With r²SCAN on HSE06 geometries, we obtain for interstitial Pt (Pt_i) in alpha-gallium nitride (charge +1, spin 1/2, about C1 symmetry, nucleus: N with 3 Ga at 1.90 to 2.10 Å and 1 Pt at 1.95 Å, 1.95 Å from the atom with the most spin) a ¹⁴N nuclear quadrupole coupling constant of -1.50 MHz and a Voronoi spin population of the atom of 0.308 electrons.

With r²SCAN on HSE06 geometries, we obtain for O on N's site next to interstitial H in h-BN (P63/mmc) (at the measured lattice, charge +1, spin 1/2, about Cs symmetry, nucleus: N with 3 B at 1.46 Å, 1.81 Å from the atom with the most spin) a ¹⁴N nuclear quadrupole coupling constant of 0.99 MHz and a Voronoi spin population of the atom of 0.171 electrons.

With r²SCAN on HSE06 geometries, we obtain for Cr on Al's site in wurtzite AlN (P63mc) (charge +1, spin 1, about C3v symmetry, nucleus: N with 1 Cr at 1.89 Å and 3 Al at 1.93 Å, 1.89 Å from the atom with the most spin) a ¹⁴N nuclear quadrupole coupling constant of 0.85 MHz and a Voronoi spin population of the atom of 0.010 electrons.

With r²SCAN on HSE06 geometries, we obtain for the N–F complex (N_O–F_O) in HfO2 (hafnia) (Pca2_1, #29) (charge +1, spin 1/2, on the O site with 3 Hf at a mean 2.10 Å and the O site with 3 Hf at a mean 2.10 Å, about C1 symmetry, nucleus: N with 3 Hf at 2.10 to 2.20 Å, part of the defect and with the most spin) (remark: the electron may be partly the host's own) a ¹⁴N nuclear quadrupole coupling constant of 5.78 MHz and a Voronoi spin population of the atom of 0.826 electrons.